Computed values

Q: What does hybrid DFT (HSE06) give for a vacant Ge site near the boundary between Al2O3 and a Ge(001) substrate (4.7 Å into the germanium beneath its Al2O3-covered top (001) surface (interface 1), position bonded to 4 Ge) (remark: one site in one model; one charge is only metastable; not converged with the cell's size; this method missed its lab check)?
A: The vertical transition level relative to the Ge valence band maximum, q = +1 → 0 is -0.19 eV, the lattice relaxation energy following the vertical +1 → 0 transition is 0.17 eV and the mass-weighted structural difference between the equilibrium geometries in charge states +1 and 0 is 4.0 amu^½ Å.

Q: What does hybrid DFT (HSE06) give for near-interface O vacancy in GeO2/Ge(111) (at a depth of 2.3 Å in amorphous GeO2 from interface 1, 2-fold coordinated by Ge) (remark: one site in one model; one charge is only metastable; this method missed its lab check; includes rebonding)?
A: The vertical transition level relative to the Ge valence band maximum, q = +1 → 0 is 0.21 eV, the lattice relaxation energy following the vertical +1 → 0 transition is 1.12 eV and the mass-weighted structural difference between the equilibrium geometries in charge states +1 and 0 is 15.2 amu^½ Å.